At the r2SCAN+rVV10//rev-vdW-DF2 level, Si2H6* → SiH3SiH2* + H* on Mo(110) precovered with 8.9 Cl/nm² (lateral cell area: 1.12 nm²) (remark: the same calculation in rev-vdW-DF2 missed its lab check on clean surfaces' barriers; an adsorbed state may be short-lived; the layer rearranges into a higher form than its reference, and a lower one may exist; the barrier may be far too high, as the top wasn't joined to the reactant; getting through the layer probably has a higher barrier; no saddle, as the path falls straight to the products) shows an energy of the proposed path's top above the adsorbed reactant of 0.45 eV.

According to rev-vdW-DF2, the elementary reaction MoO2* → MoO* + O* on Si-terminated MoSi2(112) (tetragonal phase) at a preadsorbed Si coverage of 16.9 nm⁻² (lateral cell area: 1.24 nm²) (remark: this method missed its lab check on clean surfaces' barriers; the surface itself rearranges; the layer rearranges into a lower form than its reference; the layer has a lower arrangement that the search missed; the barrier may be far too high, as the path may not begin at the reactant's lowest pose; counts from the reactant's rearranged layer; no saddle was found on the path) has an energy of the proposed path's top above the adsorbed reactant of 1.30 eV and an energy of the proposed path's top above the separately adsorbed products of 1.34 eV.

At the RPBE//rev-vdW-DF2 level, the reaction Ru(CH3NC(CH3)NCH2)(Me-amd)(CO)2* → Ru(Me-amd)(CO)2* + CH3NC(CH3)NCH2* on Ru(0001) (Me-amd: N,N'-dimethylacetamidinate) (remark: the barrier may be far too high, as the path may not begin at the reactant's lowest pose; no saddle, as the path falls straight to the products) shows an energy of the proposed path's top above the adsorbed reactant of 0.45 eV.

According to rev-vdW-DF2, the reaction Co(cyclo[C(CHCH3)CHCHCHCH])(EtCp)* → Co(EtCp)* + cyclo[C(CHCH3)CHCHCHCH]* on Al/Co-terminated CoAl(110) (remark: this method missed its lab check; no saddle, as the path falls straight to the products) has an energy of the proposed path's top above the adsorbed reactant of 0.06 eV.

At the optB88-vdW//rev-vdW-DF2 level, the reaction SiBrCl3* → SiCl3* + Br* on Si/Ti-terminated C54-TiSi2(131) (axes a < b < c) (remark: the same calculation in rev-vdW-DF2 missed its lab check; no saddle was found on the path) shows an energy of the proposed path's top above the adsorbed reactant of 0.01 eV and an energy of the proposed path's top relative to the gas-phase reactant of -1.02 eV.